First-principles data

We ran rev-vdW-DF2 on Rh(acac)3 on Rh(211) precovered with 11.2 × 10¹⁴ B atoms/cm² (1.78 nm² cell, acac: acetylacetonate) (remark: the surface itself rearranges) and found that its shortest C–Rh bond length between adsorbate and surface is 2.17 Å, its shortest O–B bond length between adsorbate and surface is 1.42 Å, its shortest O–Rh bond length between adsorbate and surface is 2.17 Å, its max. C-C bond length (adsorbate) is 1.51 Å, its maximum Rh–O bond distance in the adsorbate is 2.04 Å and its maximum C–O bond distance in the adsorbate is 1.48 Å.